First-principles data

formula & space group & system & theory & calculated band gap [eV] \\
\hline
Fe2Co3Ga & P-3m1 & (10-10) surface, 6.9 Å film & DFT-HSE06 & 0.00 \\
monoclinic Ag3 Au2 Mg2 (100) & C2/m & 13.2 Å film & MS0 & 0.00 \\
tetragonal Au1 S2 Tl1 (100) & P4/mbm & 11.1 Å film & DFT-HSE06 & 0.86 \\
Ba1 Ca2 Mg1 & - & (110)-oriented slab, about 12 Å thick (on the ordered crystal's own axes), with Li for the outermost Ca & DFT-PBEsol & 0.00 \\
tetragonal Hg2 Se1 Te1 (100) & P-4m2 & 11.2 Å film & HISS+SOC & 1.01 \\
tetragonal Mg4 Mn1 S1 Te4 (100) & I-4 & 19.7 Å film & HISS & 2.15 \\
hexagonal B3 Ir1 (11-20) & P-6m2 & 4.4 Å film & DFT (LDA) & 0.00 \\
cubic Fe1 In1 Rh2 (110) & Fm-3m & 8.7 Å film & HSE12s & 0.00 \\